| Compound | Functional | Nearest-neighbour C_ads–Mo_surf distance [Å] | Nearest-neighbour H_ads–Mo_surf distance [Å] | r_max(C–C), adsorbate-internal bonds [Å] | Longest C-H bond length in the adsorbate [Å] |
|---|---|---|---|---|---|
| CH3CHCHC on Mo(110) | rev-vdW-DF2 | 2.07 | 2.04 | 1.51 | 1.15 |